First-principles data

* the reaction CH2C(CH2)O* → CH2C(CH)O* + H* on Cu(111): optB88-vdW//rev-vdW-DF2 (remark: not checked against measurements) reaction energy (each species adsorbed separately) 1.13 eV
* intermediate in the gas-phase formation of WH(O)Cl3 and BH2Cl from WOCl4 and BH3 via ligand exchange, singlet, with both the old and the new bonds: ωB97X-D3(BJ) B-Cl distance (bond that the reaction forms) 1.89 Å, B-Cl Mayer bond order (bond that the reaction forms) 0.87
* neutral Sn atom interacting with a neutral Tl atom in vacuum, lowest electronic state found, relative to the separate atoms: scalar-relativistic Hartree-Fock (remark: not checked against measurements) interaction energy (0.9 Å apart) 551.3 eV, interaction energy (1 Å apart) 354.6 eV, interaction energy (1.1 Å apart) 229.9 eV
* a-InGaZnO4 (low density, 4.75 g/cc), O atom (bonded to 2 In and 2 Zn; 2.86 Å from the defect) at an O vacancy holding two H (charge +2; as one H on metal and a hydroxyl; the missing O was bonded to 1 In and 3 Zn; nearest metals Zn at 1.9 Å, In at 1.9 Å, Zn at 2.0 Å, Zn at 3.1 Å and Zn at 3.2 Å): LAK on r2SCAN geometries (remark: such values missed their lab check; a learned potential made the glass) quadrupole coupling C_Q of ¹⁷O -2.37 MHz
* HfSi (Pnma, no. 62), (111)-oriented surface, outer planes as cut: Si/Hf/Hf/Si at depths of 0.0/0.3/0.6/0.9 Å, axes: 6.9 × 3.8 × 5.2 Å: rev-vdW-DF2 (remark: not checked against measurements) surface energy 2.36 J/m²
* electron-impact cracking of Se(CF3)2 gas to Se(CF3)⁺ + CF3 + 2e⁻: ωB97M-V//ωB97X-D3(BJ) (remark: not checked against measurements) thermochemical threshold energy at 0 K 12.67 eV
* CoSi (P2_13, no. 198), (110)-oriented surface, outer planes as cut: CoSi/Si/Si/CoSi at depths of 0.0/0.6/1.0/1.6 Å: r2SCAN+rVV10//rev-vdW-DF2 (remark: not checked against measurements) work function 4.85 eV [experimental value: CoSi (P213): work function 4.87 eV (polycrystal)]
* bare, unpassivated (0001) surface of the α polymorph of Al2O3, Cl atom (in Cl4Mo; bonded to Mo, and to Al of the surface; Cl-Mo 2.55 Å, Cl-surface Al 2.23 Å) of the adsorbed product of the step MoCl5 → MoCl4* + Cl*, coverage 0.73 per nm²: HSE06 ΔSCF on r2SCAN+rVV10 geometries (remark: not checked against measurements; the product may have lower forms) core-level Cl 2p3/2 binding-energy shift (relative to Cl bonded to H in gaseous HCl) -2.64 eV
* TiC (Fm-3m), Cu migration by the vacancy mechanism, on C's site, paired with a vacancy of C: r2SCAN Bader charge of Cu (at the transition state) -0.58 e, magnetic moment of Cu (at the transition state) 0.0 μB, relaxation volume (at the transition state) 15.0 Å³, shortest Cu-C distance (at the transition state) 2.04 Å, shortest Cu-Ti distance (at the transition state) 2.30 Å
* amorphous In-Ga-Zn-O (In:Ga:Zn = 5:1:3), Zn atom (neighbours O at 2.02, 2.03, 2.10, 2.16 and 2.42 Å; H at 1.74 Å; nearest metal Zn at 2.98 Å; 1.74 Å from the defect) at interstitial H (charge 0; as H on metal; nearest metals Zn at 1.7 Å, In at 2.7 Å, In at 2.9 Å, Zn at 2.9 Å and In at 3.5 Å): LAK on r2SCAN geometries (remark: a learned potential made the glass; the structure isn't a minimum in HSE06; this form is never the stable one in HSE06) net s spin on the atom (in its PAW sphere) -0.002 electrons, net p spin on the atom (in its PAW sphere) 0.012 electrons, net d spin on the atom (in its PAW sphere) 0.074 electrons
* Al7BN8 (Cm), Zn on B's site, an ordered alloy: r2SCAN with HSE06 band edges (remark: a further charge may be stable; this method missed its lab check) highest stable charge 0.00 e, lowest stable charge -1 e
* amorphous In-Ga-Zn-O (In:Ga:Zn = 1:4:1), O atom (bonded to 2 In and 1 Ga; 2.77 Å from the defect) at interstitial H (charge -1; as H on metal; nearest metals In at 1.9 Å, In at 2.0 Å, Zn at 2.8 Å, In at 2.9 Å and Ga at 3.2 Å): HSE06 on r2SCAN geometries (remark: such values missed their lab check; a learned potential made the glass; usually not the lowest form at this charge) quadrupole coupling C_Q of ¹⁷O 4.53 MHz
* MoP (P-6m2, no. 187), freestanding nanowire (growth direction [0001], diameter 1.18 nm), 24 atoms per repeat, as Mo12P12, 300 K, current along the wire: RPBE on rescaled r2SCAN geometries (remark: not checked against measurements) ballistic conductance (Fermi level shifted by -0.2 eV) 13.3 G₀, ballistic conductance (Fermi level shifted by -0.1 eV) 10.6 G₀, ballistic conductance (Fermi level shifted by +0.1 eV) 10.5 G₀, ballistic conductance (Fermi level shifted by +0.2 eV) 11.8 G₀
* gas-phase reaction Mo(SiMe3)F5 → MoF5 + SiMe3: a collision-limit estimate on PBE0-D3(BJ) (remark: not checked against measurements) log10 of an upper bound on the high-pressure rate constant in s⁻¹ (200 °C) 4.8, log10 of an upper bound on the high-pressure rate constant in s⁻¹ (300 °C) 7.4, log10 of an upper bound on the high-pressure rate constant in s⁻¹ (400 °C) 9.2
* (10-19)[1-210] symmetric tilt grain boundary in hcp Ru: RPBE (remark: not checked against measurements; the cut leaves faces that lie above the crystal's plain ones) work of separation 3.95 J/m²
* amorphous In-Ga-Zn-O (In:Ga:Zn = 1:3:2), O atom (bonded to 1 In, 1 Ga and 1 Zn; 2.45 Å from the defect) at interstitial H (charge -1; as H on metal; nearest metals Zn at 1.6 Å, In at 2.1 Å, Ga at 2.4 Å, Ga at 3.1 Å and Ga at 3.2 Å): r2SCAN (remark: not checked against measurements; a learned potential made the glass; usually not the lowest form at this charge; includes a lasting rearrangement of the glass; without the cell's charged background, about 0.2 eV higher per unit of positive charge; with the core hole its sign may differ) initial-state O 1s binding-energy shift (relative to its element's mean in the defect-free film) -0.13 eV, initial-state O 1s binding-energy shift (relative to the same atom without the defect) -0.22 eV
* vacant oxygen site near the boundary between amorphous Al2O3 and the (-201) face of β-phase Ga2O3, 1.1 Å into the β-Ga2O3 from interface 1, total charge 0, reaction: the O vacancy + H2 → 2 H on its cations: HISS + transition-state theory with a kT/h prefactor (remark: one path at one site in one model; not checked against measurements) log10 of the zero-point-corrected reverse rate per second (at 125 °C) -5.5, log10 of the zero-point-corrected reverse rate per second (at 400 °C) 2.2
* CH2C adsorbed on Ir(111) with an O precoverage of 3.9 nm⁻², 1.03 nm² cell: RPBE//rev-vdW-DF2 (remark: the same calculation in rev-vdW-DF2 missed its lab check on clean surfaces) formation energy (against CH4(g) and H2(g)) 2.41 eV, change in adsorption energy from the clean surface (positive if weaker) 0.32 eV
* a-In-Zn-O (cation ratio In:Zn = 2:1), H atom (of a hydroxyl; nearest O at 0.968 and 2.18 Å; its O has Zn at 1.98 Å (which has 4 O), Zn at 2.15 Å (5 O), In at 2.30 Å (5 O)) at interstitial H (charge -1; as a hydroxyl; nearest metals Zn at 2.3 Å, Zn at 2.5 Å, In at 2.7 Å, In at 2.9 Å and In at 2.9 Å): r2SCAN (remark: such values missed their lab check, which had only other elements; a learned potential made the glass; it may ionize in a larger cell; metals trap two of the electrons, and in HSE06 such forms are almost never as stable as charge +1; includes a lasting rearrangement of the glass) quadrupole coupling C_Q of ²H 0.292 MHz, field-gradient asymmetry η 0.01
* O at the Σ5 (310)/[001] symmetric tilt GB in body-centred cubic Mo, one solute atom per 0.78 nm²: RPBE (remark: the same calculation in r2SCAN missed its lab check) segregation energy from an interstitial site in bulk Mo (negative if bound) (most stable site) -1.96 eV
* gaseous Rh(CO)(N2), name: carbonyl(dinitrogen)rhodium: binary-encounter-Bethe (BEB) theory on Hartree-Fock orbitals with an ωB97M-V threshold (remark: not checked against measurements; Hartree-Fock's electronic state may differ from DFT's) peak total electron-impact ionization cross section 10.9 Å², electron energy at the peak of the ionization cross section 88 eV
* rutile-type TiO2–GeO2 superlattice with (100) interfaces, 1 and 3 cation planes in turn, stress-free, space group P2/m: r2SCAN+rVV10 (remark: not checked against measurements) theoretical band gap 1.85 eV
* Ge (Fd-3m), interstitial H at the intrinsic stacking fault on (111), charge +1: HSE06 on r2SCAN geometries (VASP) (remark: not checked against measurements) segregation energy (on the lowest site in the fault, negative if bound) -0.057 eV
* bare TiN(100) slab, tetrakis(dimethylamido)hafnium adsorbed, 1.16 nm² cell: transition-state theory on r2SCAN+rVV10 (remark: not checked against measurements) Arrhenius activation energy of molecular desorption (250 °C) 2.92 eV, log10 of the prefactor of molecular desorption in s⁻¹ (250 °C) 23.6, log10 of the rate constant of molecular desorption in s⁻¹ (150 °C) -11.3, log10 of the rate constant of molecular desorption in s⁻¹ (250 °C) -4.6, log10 of the rate constant of molecular desorption in s⁻¹ (350 °C) -0.1, log10 of the rate constant of molecular desorption in s⁻¹ (450 °C) 3.1